{"formula": "germanium monovacancy near the interface of GeO2 with the (001) face of germanium", "case": "depth 8.4 Å in Ge (interface 2), site coordinated by 4 Ge", "xc": "HISS", "remark": "one site in one model; one charge is only metastable; not converged with the cell's size; the same calculation in HSE06 missed its lab check", "+1/0 CTL with respect to the VBM of Ge [eV]": -0.05, "-3/-4 CTL with respect to the VBM of Ge [eV]": 1.15}
{"formula": "interstitial H near the HfO2/Ge(001) interface", "case": "0.4 Å into the Ge from interface 2, the lower (001) face of Ge against HfO2, bonded to 1 O at charge +1, bonded to 1 O at charge -1", "xc": "DFT (r2SCAN)", "remark": "one site in one model; one charge is only metastable; its rebonding leaves an atom further out short of a bond; its depth differs with its charge; the same calculation in HSE06 missed its lab check", "+1/0 CTL with respect to the VBM of Ge [eV]": 2.36}
{"formula": "interstitial O near the Al2O3/Ge(001) interface", "case": "1.5 Å into the Ge from interface 2, the lower (001) face of Ge against Al2O3, bonded to 2 Ge at charge 0, bonded to 1 Al + 2 Ge at charge -2", "xc": "HISS", "remark": "one site in one model; a metastable level in HSE06; not converged with the cell's size; the same calculation in HSE06 missed its lab check", "-1/-2 CTL with respect to the VBM of Ge [eV]": 0.81}
{"formula": "germanium monovacancy near the interface of SiO2 with the (001) face of germanium", "case": "depth 7.7 Å in Ge (interface 1), site coordinated by 4 Ge", "xc": "TASK", "remark": "one site in one model; one charge is only metastable; not converged with the cell's size; the same calculation in HSE06 missed its lab check", "+1/0 CTL with respect to the VBM of Ge [eV]": -0.36, "0/-1 CTL with respect to the VBM of Ge [eV]": -0.08, "-3/-4 CTL with respect to the VBM of Ge [eV]": 0.99}